Pr3CdC [Pm-3m], same cell size and shape as Pr3AlC
functional: PBE
mean nearest-neighbour (NN) spacing: 2.701 Å
⟨dNN⟩ (Cd site, 12-fold coordination): 3.527 Å